Simulation summary

| Compound | Symmetry | Case | Theory | Remark | Result | lab value |
|---|---|---|---|---|---|---|
| tetragonal Sr₂NiSiO₅ | P4/mmm | - | r2SCAN, quasi-harmonic to first order | - | mean linear thermal expansion coefficient at room temperature from r2SCAN 10.6 ×10⁻⁶ K⁻¹; average linear thermal expansion coefficient from 300 to 1000 K calculated with r2SCAN 12.4 ×10⁻⁶ K⁻¹; thermodynamic Gruneisen parameter γth at room temperature from the r2SCAN meta-GGA 1.89; constant-volume thermal pressure coefficient at room temperature from the r2SCAN functional 5.46 MPa/K | - |
| monoclinic LuAgCu₄S₄ | P2₁/c | - | DFT-HSE06 | - | volume 17 A^3/atom | - |
| rhombohedral V₂CN | R3̄m | - | DFT-r2SCAN | - | K0 282 GPa | - |
| CuInSnS₄ thiospinel | Imma | - | r2SCAN+rVV10 | - | mass density 4.91 g/cm3; energy relative to competing phases -27 meV/atom; E_coh 3.83 eV/atom | CuInSnS4 (cubic, Fd-3m): density = 4.906 g/cm³ (calculated from X-ray cell) |
| tetragonal SiOBr₂ | P4̄ | - | DFT-HSE06 | - | calculated VBM–CBM gap 6.0 eV | - |
| rhombohedral Y₄Rh₉Si₅ | R3̄m | - | DFT-r2SCAN | - | formation energy per atom -1.1 eV/atom | - |
| rhombohedral RbK₂Ag₃P₂ | R3̄m | - | HSEsol | - | formation energy per atom -0.4 eV/atom | - |
| tetragonal Zr₅O₈Se₂ | I4̄m2 | - | DFT-r2SCAN | - | formation energy per atom -3.2 eV/atom | - |
| monoclinic Co₂Mn₃F₁₀ | C2/m | - | r2SCAN+U | - | mass density 4.18 g/cm3; energy relative to competing phases 22 meV/atom | - |
| cubic MnBe₅ | F4̄3m | double counting: fixed, kelvin: 600 | PBEsol+DMFT at 600 K with a fixed double counting, paramagnetic | - | DMFT-calculated electronic gap of the paramagnet 0.0 eV; long-time local moment from DMFT 2.2 Bohr magnetons; instantaneous local moment (DFT+DMFT) 2.64 Bohr magnetons | - |
| orthorhombic calcium tetraborate (CaB₄O₇) | Pmn2₁ | - | G0W0 from r2SCAN, before the exciton | - | calculated G0W0 band gap without excitonic effects 10.65 eV | - |
| orthorhombic Zr₃C₂ | Fddd | - | DFT-r2SCAN | - | volume 16 A^3/atom | - |
| hexagonal Mn₃Cu₃SiAs₂ | P6̄2m | double counting: fixed, kelvin: 600 | PBEsol+DMFT at 600 K with a fixed double counting, paramagnetic | - | DMFT-calculated electronic gap of the paramagnet 0.0 eV; max. long-lived local moment mz (DMFT, PM phase) 3.4 Bohr magnetons; maximum instantaneous local moment along a single axis (DMFT) 3.60 Bohr magnetons | - |
| V3Mo3SnSi | R3 | - | DFT-PBE | - | calculated VBM–CBM gap 0.0 eV | - |
| T′-Pr2CuO4 | I4/mmm | - | DFT-PBE | 4f moments left out | magnetic moment 0.0 Bohr magnetons per atom | - |
| P2Cl4 | P-1 | - | r2SCAN+D4 | - | volume 28 A^3/atom | - |
| orthorhombic Ca₅MgB₂N₆ | Cmmm | - | DFT-r2SCAN | - | energy relative to competing phases 50 meV/atom | - |
| double perovskite Ca₂CrReO₆ | - | - | r2SCAN+rVV10 | - | mass density 6.20 g/cm3; energy relative to competing phases -28 meV/atom; E_coh 5.98 eV/atom; density of states at the Fermi energy 0.17 per eV per atom | - |
| KAuSe | P63/mmc | - | DFT-r2SCAN | - | formation energy per atom -0.8 eV/atom | - |
| rhombohedral LuMnNi₃Rh | R3m | - | DFT-r2SCAN | - | magnetic moment 1.0 Bohr magnetons per atom | - |
| monoclinic sulfurous dichloride (SOCl₂) | Cm | - | r2SCAN+D4 | - | magnetic moment 0.0 Bohr magnetons per atom | - |
| Li3PO2F4 | Ama2 | - | DFT-HSE06 | - | formation energy per atom -2.8 eV/atom | - |
| monoclinic NaCa₅Fe₄O₁₀ | C2 | - | r2SCAN+U | - | maximum magnetic moment on an individual atom 3.99 Bohr magnetons; magnetization 0.00 T; E(lowest non-FM order) − E(FM) -1 meV per magnetic atom | - |
| BeMnSiO4 | Pc | - | DFT-PBE | - | maximum magnetic moment on an individual atom 3.99 Bohr magnetons; magnetization 0.00 T; E(lowest non-FM order) − E(FM) -17.1 meV per magnetic atom | - |
| monoclinic Fe₂O(PO₄) | C2/c | double counting: following, kelvin: 600 | PBEsol+DMFT at 600 K | - | minimum of the magnetic-ion character at the VBM and at the CBM (DMFT, 0 if gapless or if the gap is set by a wide band) 52 % | - |
| orthorhombic sodium nickel fluoride (NaNiF₃) | Cmcm | - | DFT-r2SCAN | - | magnetic moment 0.0 Bohr magnetons per atom | NaNiF3 (phase not stated): saturation moment per atom = 0.0118 μB (in a saturating field, 77 K, weak ferromagnetic moment of canted antiferromagnet) |
| hexagonal Rh₂Pt₇B | P6₃/mmc | - | DFT-r2SCAN | - | formation energy per atom -0.1 eV/atom | - |
| rhombohedral NaMg₂Zn₂Sb₃ | R3̄m | - | r2SCAN+rVV10 | - | magnetic moment 0.0 Bohr magnetons per atom | - |
| orthorhombic K₂LiScSb₂ | C222 | - | DFT-r2SCAN | - | mass density 3.20 g/cm3; energy relative to competing phases -52 meV/atom; E_coh 2.93 eV/atom | - |
| triclinic RbInSn₂Te₆ | P1 | - | DFT-r2SCAN | - | formation energy per atom -0.5 eV/atom | - |
| orthorhombic LiTi₂O₃ | Immm | - | DFT-r2SCAN | - | volume 9 A^3/atom | - |
| ZnAlSbTe | R3m | - | HSE06 with spin-orbit coupling | - | calculated VBM–CBM gap 1.8 eV | - |